CaMgZn4As4 [P-1], neutral As-on-Zn antisite (4-fold site), 30-atom cell, from the pure elements by MACE-MPA-0 (machine-learned potential) → defect formation enthalpy ΔH_f 1.52 eV
AgGaTe2 [I-42d], Al substituting for Ga, 1 in 8 by r2SCAN → ΔE_sub -0.38 eV
YScCu2 [P4/mmm] by PBE → density of states N(E) averaged over approximately E_F ± 0.4 eV 0.789 states/eV per atom, Hill shear modulus 35.34 GPa, polycrystalline Young's modulus (Hill) 92.02 GPa, E_mix (ref. YCu and ScCu, both Pm-3m) 29.87 meV per atom
Ir2Zn11 [I-43m], Fe substituting for Ir, 1 in 4 by LAK (remark: doubtful: it includes the strain energy of another functional's geometry) → ΔE_sub 1.67 eV
B2 ScCu(110) [No. 221], t_film = 9.2 Å by PBE → density of states N(E) averaged over approximately E_F ± 0.2 eV 0.990 states/eV per atom
wurtzite magnesium telluride(10-10), t_film = 4.0 Å by HSE06@PBE → valence band maximum below the vacuum level 6.30 eV
IrCoCuAl3 [P4mm], Ga substituting for Al (next to 4 Cu and 4 Ir), 1 in 12 by LDA → density of states N(E) averaged over approximately E_F ± 0.4 eV 0.331 states/eV per atom, cell spin magnetic moment 0.003 μ_B, maximum local spin moment 0.001 μ_B
tetragonal GaAlN2(110) [No. 123], t_film = 18.6 Å by PET-MAD-S 1.6 (machine-learned potential) → surface energy 1.25 J/m^2
diamond cubic elemental silicon(111) [No. 227], H-terminated 9.4 Å slab by rSCAN (remark: doubtful: it includes the strain energy of another functional's geometry) → surface formation energy with respect to the bulk and H2 molecules 0.100 J/m^2
tetragonal MoCrAl(110) [No. 107], t_film = 8.7 Å by PBE (remark: doubtful: it includes the strain energy of another functional's geometry) → surface energy 2.14 J/m^2
ZrTi2V2N5 [Immm] by PET-OMat-S (machine-learned potential) → mean atomic volume 9.9 Å^3/atom
InBSb2 [P3m1] by LDA → density of states N(E) averaged over approximately E_F ± 0.2 eV 0.249 states/eV per atom, mean Fermi speed 4.774 10⁵ m/s